Simulation summary

HISS run on an O vacancy with added 2 F near the interface of amorphous SiO2 on amorphous InGaZnO4 (model 2), 0.5 Å into the amorphous SiO2 from interface 2 (remark: one site in one model; shallow levels aren't counted) finished: stable charge across the gap of amorphous InGaZnO4 = 0.00 e
r2SCAN run on an O vacancy with added 2 F near the interface of amorphous Al2O3 on amorphous InGaZnO4, 2.0 Å into the amorphous Al2O3 from interface 1 (remark: one site in one model; shallow levels aren't counted) finished: stable charge across the gap of amorphous InGaZnO4 = 0.00 e
r2SCAN run on oxygen vacancy near the a-HfO2/a-InGaZnO4 interface, in the amorphous InGaZnO4, 2.4 Å away from interface 1 (remark: one site in one model; shallow levels aren't counted; includes a wider rearrangement of the stack; a lower structure may be missing) finished: stable charge across the gap of amorphous InGaZnO4 = 2 e